formula; case; theory; remark; ideal coercive field from the steepest point of the switching energy profile, forward [MV/cm]; Ec (intrinsic, max. path slope, backward) [MV/cm]
HfO2 in space group Pca2₁ (No. 29); (011) film at +1% biaxial strain, uniform polarization reversal with the polar and spacer layers swapping roles; r2SCAN+rVV10; "this method missed its lab check; real films switch at far lower fields"; 18.3; 18.1
Pca2_1 Hf0.5Zr0.5O2:(Gd,Ga) with 3.12% Gd and 3.12% Ga on the cation sublattice and 1.56% charge-compensating V_O on the O sublattice; stress-free, one quasi-random Hf15Zr15GdGaO63 cell, uniform polarization reversal through the tetragonal structure; DFT (PBEsol); "the same calculation in r2SCAN+rVV10 missed its lab check; real films switch at far lower fields"; 9.0; 7.2
Si-alloyed polar Pca2₁ Hf0.5Zr0.5O2 with Si on 6.25% of cation sites; (111) film at 0% biaxial strain, one quasi-random Hf15Zr15Si2O64 cell, uniform polarization reversal with the polar and spacer layers swapping roles; r2SCAN+rVV10; "this method missed its lab check; another path to the same state is lower; real films switch at far lower fields"; 8.2; 9.5
Y-substituted wurtzite AlN (33.3% cation-site substitution); stress-free, one quasi-random Al32Y16N48 cell, uniform polarization reversal through the layered hexagonal structure; r2SCAN meta-GGA; "the same calculation in r2SCAN+rVV10 missed its lab check; real films switch at far lower fields"; 24.0; 26.2
wurtzite Al0.67Sc0.33N with Zn on 4.17% of the cation sites and Ti on 4.17% of the cation sites; stress-free, one quasi-random Al28Sc16Ti2Zn2N48 cell, uniform polarization reversal through the layered hexagonal structure; DFT (PBEsol); "the same calculation in r2SCAN+rVV10 missed its lab check; probably an upper bound; real films switch at far lower fields"; 6.2; 5.5
HfO2:Ba (Pca2₁, 3.12% cation-site substitution, 1.56% of O sites vacant for charge balance); (001) film at 0% biaxial strain, one quasi-random Hf31BaO63 cell, uniform polarization reversal through the tetragonal structure; DFT-LDA; "the same calculation in r2SCAN+rVV10 missed its lab check; the tetragonal structure is distorted; real films switch at far lower fields"; 16.1; 8.2
cation–anion codoped Pca2₁ HfO2 (Ta on 12.5% of cation sites, N on 6.25% of anion sites); stress-free, one quasi-random Hf28Ta4O60N4 cell, uniform polarization reversal with oxygen crossing the cation planes, through Pbcm; DFT-LDA; "the same calculation in r2SCAN+rVV10 missed its lab check; real films switch at far lower fields"; 18.6; 19.0
Gd-substituted wurtzite Ga0.75Sc0.25N (4.17% cation-site substitution); stress-free, one quasi-random Ga34Sc12Gd2N48 cell, uniform polarization reversal through the layered hexagonal structure; DFT (PBEsol); "the same calculation in r2SCAN+rVV10 missed its lab check; real films switch at far lower fields"; 21.7; 21.8